Simulation summary

According to GW (G0W0@PBE), tetragonal PbTiO3 [P4mm] (+1.6% biaxial strain in the (001) plane, other dimensions held) has a theoretical smallest direct gap of 3.765 eV.
According to PBE0@PBE, a sheet of HfZrS4 (ε_biax = +1.5% in plane) has a theoretical smallest direct gap of 3.112 eV.
At the TASK level, monoclinic SnGeC2 [Cm, monoclinic] ((001) in-plane biaxial strain of +0.5%) shows a theoretical smallest direct gap of 2.487 eV.
At the GGA-PBE level, Sc2InAlN4 [C2/m] (+0.8% uniaxial strain along [100]) shows a theoretical smallest direct gap of 1.788 eV.
Measurements on unstrained InS (β, orthorhombic) find a smallest direct gap of 2.58 eV. At the PBE+D3 level, hexagonal indium monosulfide [P6_3/mmc, hexagonal] (in the InSe lattice) shows a theoretical smallest direct gap of 0.438 eV.
According to LDA, trigonal Mg3ZnS2Se2 [P3m1, trigonal] (in the Cd3ZnS2Se2 lattice) has a theoretical smallest direct gap of 1.582 eV.
According to GW (G0W0@PBE), AlGa2Sb3 [P3m1] has a theoretical smallest direct gap of 0.695 eV.
According to LAK, orthorhombic HfGeSi2O8 [Immm, orthorhombic] (in the HfSnSi2O8 lattice) has a theoretical smallest direct gap of 2.652 eV.